Calculated properties

Crystal	System	Functional	Remark	Trap energy above the valence band of 1L MoS₂, +4/+3 transition [eV]	Trap energy above the valence band of 1L MoS₂, +3/+2 transition [eV]
Mo vacancy (V_Mo) close to the interface between amorphous HfO₂ and the underlying monolayer MoS₂	3.1 Å into the monolayer MoS2 from interface 2, at a site bonded to 6 S	r²SCAN+rVV10	one site in one model; not converged with the cell's size; a broken-symmetry spin state; the same calculation in HSE06 missed its lab check	0.10	0.32